β-Ga2O3 (C2/m) with Cl on 1.11% of the O sites (6.3×10²⁰ cm⁻³), periodic array of neutral dopants, site beside 3 Ga (1 of them tetrahedral), at the undoped r2SCAN lattice, site symmetry m by r²SCAN (remark: not checked against measurements) -> average bond length around Cl 2.351 Å, min. NN distance of Cl 2.285 Å, longest bond length around Cl 2.384 Å, distance of Cl from the ideal lattice position 0.36 Å, ⟨d_NN⟩ of the replaced atom in the pure host 1.909 Å
2H-stacked WS₂ (P63/mmc) in which chlorine substitutes for 1.56% of the sulfur atoms (impurity density 5.7×10²⁰ cm⁻³), bulk layered crystal, periodic array of neutral dopants, at the undoped r2SCAN+rVV10 lattice, site symmetry 3m by r2SCAN+rVV10 (remark: not checked against measurements) -> average bond length around Cl 2.509 Å, distance of Cl from the ideal lattice position 0.11 Å, ⟨d_NN⟩ of the replaced atom in the pure host 2.409 Å